Simulation summary

[r²SCAN] Au2 Ca5 Cu1 (Pbam, #55): DOS(E_F) (with SOC) = 0.51 per eV per atom
[r²SCAN] Ag7Zn2Al3 (P2/m): volume = 16.6 Å^3/atom
[r²SCAN] Cu1 Ga2 Pt8 (C2/m, #12): volume = 14.8 Å^3/atom
[r²SCAN] Cs2 I1 O6 Rb3 (C2/m, #12): zz component of the Cs electric-field-gradient tensor in its principal axis system = -17.5 ×10²¹ V/m², asymmetry parameter of the electric field gradient at Cs = 0.68, Cs quadrupolar coupling magnitude = 1.45 MHz, highest NQR transition frequency for Cs = 0.295 MHz, zz component of the I electric-field-gradient tensor in its principal axis system = 0.43 ×10²¹ V/m², asymmetry parameter of the electric field gradient at I = 0.72
[r²SCAN] Ba2InSn7 (P-4m2): K_0 = 40 GPa
[r2SCAN+rVV10] C16H16O6 (P-1): electron effective mass m* = 5.00 m0
[r²SCAN] Fe1 Ir1 Pt1 Ta1 (Pmmm, #47): magnetization M = 0.49 μB/atom
[r2SCAN+rVV10] Cl2 Cs1 Cu1 (R-3m, #166): zz component of the Cs electric-field-gradient tensor in its principal axis system = 6.08 ×10²¹ V/m², asymmetry parameter of the electric field gradient at Cs = 0.00, Cs quadrupolar coupling magnitude = 0.504 MHz, highest NQR transition frequency for Cs = 0.108 MHz, zz component of the Cu electric-field-gradient tensor in its principal axis system = -8.82 ×10²¹ V/m², asymmetry parameter of the electric field gradient at Cu = 0.00